When ordered Ta₀.₅Nb₀.₅N [P6̄m2] (1 + 1 superlattice) is calculated with PET-OMat-S (machine-learned potential), the formation energy is -1.17 eV per atom.